Simulation summary

At the LDA level, hafnium incorporated on the bismuth sublattice in BiBO3 (P2_1/c) (site fraction 1/8) shows a net spin moment of the cell of 1 μB and a largest spin moment on one atom of 0.499 μB. At the LDA level, the neutral tellurium vacancy (site 2 of 4) in a sheet of Sb6SeTe8 (supercell of 30 atoms) shows an electron affinity of 4.6 eV. According to GGA-PBEsol, a FeCo6Ni5(0 0 1) slab (Immm) (15.5 Å slab) has a mean distance to the nearest neighbour of 2.412 Å, a distance between the film's outermost nuclei of 13.69 Å and a shortest distance between two atoms of 2.381 Å. According to r²SCAN, a PtZnIn(1 1 0) slab (F-43m) (6.5 Å slab) has a work function of 4.3 eV. According to TASK, a two-dimensional crystal of ScInS3 has an electron affinity of 4.0 eV. At the GGA-PBEsol level, Li14MnCuO9 (P3) (remark: doubtful) shows a spin polarisation near the Fermi level of 55.13 %. According to r²SCAN, a Mg3ZnIn2(1 1 0) slab (P4/mmm) (6.7 Å slab) has a surface energy of 0.7 J/m². According to GGA-PBEsol, Na3BrI2 (Immm) has a theoretical band gap of 3.5 eV. According to HSEsol, Co2V2O7 (C2/m) has a net moment of 0.5 μB per atom. At the r2SCAN+SOC level, a TiNb2Ru3(11-20) slab (P-3m1) (4.4 Å slab) shows a work function of 4.4 eV. At the HSE level, Ba substituting for Sr in SrPdAgSi2 (I-4m2) (1 in 5) shows a density of states within about 0.4 eV of the Fermi level of 0.346 states/eV per atom. According to r2SCAN+rVV10, the (110) surface of Ni5Cu (P4/mmm) (3.5 Å film) has a work function of 5.0 eV. At the mTASK level, Pb substituting for Si (4-fold site) in BaSi4O9 (P-6c2) (1 in 8) (remark: doubtful) shows a theoretical widest gap near the Fermi level of 4.023 eV. According to LDA, platinum incorporated on the nickel sublattice (site 4 of 4) in Ni9GeSb2 (P4/mmm) (11.1% Pt substitution) has a density of states within about 0.4 eV of the Fermi level of 0.688 states/eV per atom. At the LDA level, Ca2Ir3NiGe4 (C222) shows a density of states within about 0.4 eV of the Fermi level of 0.558 states/eV per atom. According to WC, PtAu (Cmmm) has a density of states within about 0.2 eV of the Fermi level of 0.587 states/eV per atom and a mean Fermi velocity of 6.793 10⁵ m/s.